Simulation summary

compound & functional & remark & result \\
\hline
single Cu atom adsorbed on a pseudomorphic Pt bilayer on Ru(0001) & transition-state theory on PBEsol with r2SCAN+rVV10's prefactor & not checked against measurements; the added element's arrangement is assumed; only a scale, as the barrier is under 3 kT & single-path hopping rate in the most favorable direction at 400 °C 1.5e+11 s⁻¹ \\
lone Cu adatom on Cu(111) precovered with 0.25 ML of S & transition-state theory on PBEsol with r2SCAN+rVV10's prefactor & not checked against measurements; the added element's arrangement is assumed & single-path hopping rate in the most favorable direction at 25 °C 11000 s⁻¹; single-path hopping rate in the most favorable direction at 100 °C 630000 s⁻¹; single-path hopping rate in the most favorable direction at 250 °C 6.7e+07 s⁻¹; single-path hopping rate in the most favorable direction at 400 °C 8.9e+08 s⁻¹ \\